First-principles data

Within G0W0@r2SCAN (with r2SCAN's spin-orbit coupling added), ordered Mg<sub>0.75</sub>Zn<sub>0.25</sub>Se in P-43m is found to have a calculated lowest direct energy gap at the G0W0 level including spin–orbit interaction of 3.92 eV and a calculated difference between the direct and fundamental band gaps (G0W0+SOC) of 0.00 eV.
Within r2SCAN, K<sub>2</sub>PbIn<sub>2</sub>O<sub>6</sub> in Cmcm (temperature: 300) is found to have a κ<sub>L</sub> along c at 300 K (r2SCAN-BTE) of 2.26 W/(m·K).
NaSc2S3 in P63/mmc, #194 was studied in r2SCAN, where its formation energy equals -2.04 eV/atom.
Ca<sub>2</sub>YNbO<sub>6</sub> in P2<sub>1</sub>/c was studied in HSE06, where its average volume per atom equals 13.0 Å³ per atom.